Simulation summary

crystal & space group & functional & result \\
\hline
CdPb$_{2}$S$_{3}$ & Immm & HSE06 & calculated E$_{g}$^dir 1.825 eV \\
CaRb$_{2}$F$_{2}$I$_{2}$ & I4/mmm & HSE06 & calculated E$_{g}$^dir 5.216 eV \\
KH2PO3Se & Cm & MS2 & calculated E$_{g}$^dir 4.670 eV \\
TiLiNaTeO$_{6}$ & R3 & HSE06 & calculated E$_{g}$^dir 4.795 eV; median optical transition energy 10.14 eV \\